## dissociation of gaseous Nb(NH2)3 into Nb(NH2)2 and NH2
CCSD(T)//ωB97X-D3(BJ) results
remark: not checked against measurements
bond dissociation energy at 0 K: 3.93 eV

## dissociation of gaseous Sn(SiH3)2 into Sn(SiH3) and SiH3
B2GP-PLYP-D3(BJ)//ωB97X-D3(BJ) results
remark: not checked against measurements
bond dissociation energy at 0 K: 2.24 eV

## gas-phase dissociation SiH2MeCl → SiHMeCl + H
ωB97M-V//ωB97X-D3(BJ) results
remark: not checked against measurements
bond dissociation energy at 0 K: 3.96 eV

## reaction WCl4(g) → WCl3(g) + Cl(g)
CCSD(T)//ωB97X-D3(BJ) results
remark: not checked against measurements
bond dissociation energy at 0 K: 3.74 eV

## reaction ZnCl2(g) → ZnCl(g) + Cl(g)
ωB97M-V//ωB97X-D3(BJ) results
remark: not checked against measurements
bond dissociation energy at 0 K: 4.41 eV

## gas-phase dissociation TiCp2Me2 → TiCpMe2 + Cp
r2SCAN-D4//ωB97X-D3(BJ) results
remark: not checked against measurements
bond dissociation energy at 0 K: 3.19 eV

## gas-phase dissociation APTES → CH3CH2OSi(O)(OCH2CH3)CH2CH2CH2NH2 + C2H5, parent molecule: (3-aminopropyl)triethoxysilane
B2GP-PLYP-D3(BJ)//ωB97X-D3(BJ) results
remark: not checked against measurements
bond dissociation energy at 0 K: 3.85 eV

## dissociation of gaseous MoCl4(NH2) into MoCl4 and NH2
CCSD(T)//ωB97X-D3(BJ) results
remark: not checked against measurements; some of this molecule's thresholds have a large triples correction
bond dissociation energy at 0 K: 2.25 eV

## gas-phase dissociation AlMe3(PMe3) → AlMe2(PMe3) + CH3
PBE0-D3(BJ)//ωB97X-D3(BJ) results
remark: not checked against measurements
bond dissociation energy at 0 K: 3.40 eV

## gas-phase dissociation SiMeI2 → SiMeI + I
CCSD(T)//ωB97X-D3(BJ) results
remark: not checked against measurements
bond dissociation energy at 0 K: 1.84 eV

## the gas-phase dissociation CF2Br2 → CFBr2 + F
CCSD(T)//ωB97X-D3(BJ) results
remark: not checked against measurements
bond dissociation energy at 0 K: 4.83 eV

## dissociation of gaseous InH2(NH3) into InH2 and NH3
B2GP-PLYP-D3(BJ)//ωB97X-D3(BJ) results
remark: not checked against measurements
bond dissociation energy at 0 K: 0.58 eV

## gas-phase dissociation SnMe3(dmae) → SnMe3 + dmae, dmae: 2-dimethylaminoethoxo
B2GP-PLYP-D3(BJ)//ωB97X-D3(BJ) results
remark: not checked against measurements
bond dissociation energy at 0 K: 3.73 eV

## reaction RuCl(CO)(g) → Ru(CO)(g) + Cl(g)
r2SCAN-D4//ωB97X-D3(BJ) results
remark: not checked against measurements; a ground state's spin is unsure
bond dissociation energy at 0 K: 3.61 eV

## gas-phase dissociation MoCl4(OtBu) → MoCl3(OtBu) + Cl
B2GP-PLYP-D3(BJ)//ωB97X-D3(BJ) results
remark: not checked against measurements
bond dissociation energy at 0 K: 2.59 eV

## dissociation of gaseous RhI(CO)2 into RhI(CO) and CO
CCSD(T)//ωB97X-D3(BJ) results
remark: not checked against measurements; a ground state's spin is unsure
bond dissociation energy at 0 K: 2.02 eV

## dissociation of gaseous AlH(SH) into AlH and SH
r2SCAN-D4//ωB97X-D3(BJ) results
remark: not checked against measurements
bond dissociation energy at 0 K: 2.93 eV

## the gas-phase dissociation TaCl4(OEt) → TaCl3(OEt) + Cl
PBE0-D3(BJ)//ωB97X-D3(BJ) results
remark: not checked against measurements
bond dissociation energy at 0 K: 3.90 eV

## the gas-phase dissociation BH2I → BH2 + I
ωB97M-V//ωB97X-D3(BJ) results
remark: not checked against measurements
bond dissociation energy at 0 K: 3.67 eV

## reaction BCl(OH)(g) → B(OH)(g) + Cl(g)
r2SCAN-D4//ωB97X-D3(BJ) results
remark: not checked against measurements
bond dissociation energy at 0 K: 3.54 eV

## the gas-phase dissociation Ru(dmbd)(CO) → Ru(CO) + dmbd, dmbd: 2,3-dimethylbutadiene
r2SCAN-D4//ωB97X-D3(BJ) results
remark: not checked against measurements
bond dissociation energy at 0 K: 2.75 eV

## gas-phase dissociation MoCp2Cl → MoCp2 + Cl
r2SCAN-D4//ωB97X-D3(BJ) results
remark: not checked against measurements
bond dissociation energy at 0 K: 3.56 eV

## reaction SiCl3(SH)(g) → SiCl2(SH)(g) + Cl(g)
CCSD(T)//ωB97X-D3(BJ) results
remark: not checked against measurements
bond dissociation energy at 0 K: 4.64 eV

## gas-phase dissociation BCl2(NEt2) → BCl2 + NEt2
ωB97M-V//ωB97X-D3(BJ) results
remark: not checked against measurements
bond dissociation energy at 0 K: 5.42 eV